Computed values

Calculations on Li2SiO3 in Cmc21 with r2SCAN yield a formation energy of -2.73 eV/atom. In experiments on it, the formation enthalpy is -1648.1 kJ/mol (298 K).
Calculations on hexagonal GaTe with r²SCAN+rVV10 yield a magnetic moment of 0.00 μB/atom.
With r2SCAN, we obtain for Ir₂NbGa in #139 a spin polarisation of the current, negative for the minority spin of 0.0 %.
With r²SCAN+rVV10, we obtain for ScInPb₆ in #225 a highest vibration at Γ, without the longitudinal shift of 125 cm⁻¹, a lowest optical vibration of 24 cm⁻¹ and a frequency of Sc in step with its own copies of 117 cm⁻¹.
With r²SCAN, of the electrons alone, we obtain for LiAlBr₄ in #63 a refractive index of 1.732 and a birefringence of 0.027.
With r²SCAN with independent particles and HSE06's gap, we obtain for Na₅HfAs₃ in #14 a limiting solar efficiency of a film 100 nm thick of 13.0 %.
Calculations on CsKTlAsS3 in P1 with r²SCAN+rVV10 yield a volume of 30.1 Å³/atom.
Calculations on M-Nb2O5 in I4/mmm with r2SCAN yield a density of 4.44 g/cm³, an energy above competing phases of 16 meV/atom and a cohesive energy of 6.74 eV/atom. As measured, Nb2O5 (I4/mmm) has a density of 4.4 g/cm³ (M, X-ray density). As measured, Nb2O5 (phase not stated) has a cohesive energy of 6.85 eV per atom (atomization enthalpy at 298 K, from measured heats, thermochemical cycle).
Calculations on Zr₂Te₃ in #160 with r²SCAN+D4 yield a formation energy of -0.99 eV/atom.
With r2SCAN, we obtain for CaBr₂O₄ in #70 an electronic permittivity of 3.89, a lowest optical vibration at Γ of -58 cm⁻¹ and a highest vibration at Γ, with the longitudinal shift of 738 cm⁻¹.
Calculations on SbS₂ in #166 with anisotropic Eliashberg theory in PBEsol yield a superconducting temperature by anisotropic Eliashberg theory of 14.4 K.
With PBEsol, we obtain for LiSr2RhH6 in P4/mmm a volume of 10.7 Å³/atom.
With r2SCAN, we obtain for La₄As₃ in #220 a magnetic moment of 0.00 μB/atom.
Calculations on Pr₃Ta₂N₆ in #139 with PBEsol, quasi-harmonic to first order yield a mean linear thermal expansion from 300 to 1000 K by PBEsol of 9.3 10⁻⁶/K, a mean linear thermal expansion at 300 K by PBEsol of 8.4 10⁻⁶/K, a mean Grüneisen parameter at 300 K by PBEsol of 1.94 and a thermal pressure coefficient at 300 K by PBEsol of 4.44 MPa/K.
With PBEsol, fully quasi-harmonic, we obtain for Bf-TiB a mean linear thermal expansion at 300 K in the full quasi-harmonic approximation by PBEsol of 5.9 10⁻⁶/K. When TiB (Pnma) is measured, the linear thermal expansion coefficient is 8.6 10⁻⁶/K.
With r2SCAN, we obtain for BiScNb₂O₈ in #5 a density of 6.50 g/cm³ and a cohesive energy of 6.27 eV/atom.